First-principles data

Co1 Rh5 Sn4 Zr4 [Pm, #6] / DFT (PBEsol) / avg. 1NN shell distance (Zr site) 2.958 Å